DFT results

the reaction Ni(CH3NC(CH2)NCH3)(Me-amd)* → Ni(Me-amd)* + CH3NC(CH2)NCH3* on Si-terminated NiSi2(111), Me-amd: N,N'-dimethylacetamidinate
functional: rev-vdW-DF2
remark: this method puts whole depositions too far uphill
reaction energy at infinite separation of the adsorbed species: -1.02 eV

W (tungsten) (space group Im-3m), freestanding (110) thin film (t = 0.67 nm), 3 layers of atoms, upper face decorated with ordered nitrogen adatoms (7 nm⁻²), J ∥ [1-1-1], T = 300 K
functional: RPBE on rescaled r2SCAN geometries
remark: not checked against measurements
G_ball/W: 7.99 G₀/nm
ballistic conductance per unit cross-sectional area: 0.912 ×10¹⁵ S/m²
area-normalized ballistic conductance relative to bulk: 1.06
ratio of electrical conductivity to that of the bulk for a common constant relaxation time: 0.653
ballistic conductance normalised by that of the bare film for the same transport direction: 0.661

dissociative ionization of gaseous Ga(SiH3)3 to Ga(SiH3)2⁺ + SiH3 + 2e⁻ by electron impact
functional: B2GP-PLYP-D3(BJ)//ωB97X-D3(BJ)
remark: not checked against measurements
thermochemical reaction threshold ΔE(0 K): 8.95 eV

clean (0001) facet of Ru, reaction iPrOH → OiPr* + H* (by O-H scission; iPrOH = isopropanol), 1.01 nm² slab cell, gas phase at 10 Pa
functional: transition-state theory on r2SCAN+rVV10
remark: this method missed its lab check on sticking probabilities; assumes that the H is carried off; with estimated vibrations
log10 of the net rate per site in s⁻¹ at 150 °C, ignoring competing reactions: 4.5
log10 of the net rate per site in s⁻¹ at 250 °C, ignoring competing reactions: 4.4
log10 of the net rate per site in s⁻¹ at 350 °C, ignoring competing reactions: 4.2
log10 of the net rate per site in s⁻¹ at 450 °C, ignoring competing reactions: 3.9